Calculated properties

formula, case, theory, remark, result
hydrogen-terminated Si(001) 2×1 surface, "band of the scissor of GeH2 bonded to two Si (2 modes per cell) at the reacting site before the step H* + H* → H2(g) (with one atom from each of two neighbouring top atoms that aren't dimerised (GeH-H and GeH-H); each site atom also has an outer H), lateral cell size 2.4 nm²", r2SCAN+rVV10, -, intensity-weighted average harmonic wavenumber 847 cm^-1; harmonic frequency ω of the deuterated analog (D for H) 603 cm^-1
α-cristobalite SiO2(101) with 4.9 NH2 per nm², "band of the Si-N stretch of NH2 bonded to Si (mixed with the motion of the slab's own bonds; rock of NH2 bonded to Si; 2 modes per cell) at the reacting site before the step N-H* + HfCl4 → N-HfCl3* + HCl, 1.6 nm² cell", rev-vdW-DF2, such values missed their lab check in r2SCAN+rVV10; one of several forms of this termination, intensity-weighted average harmonic wavenumber 869 cm^-1